Calculations on EuAg5 (P6/mmm) with r2SCAN meta-GGA yield a maximum spin magnetic moment on a single atom of 6.577 Bohr magnetons.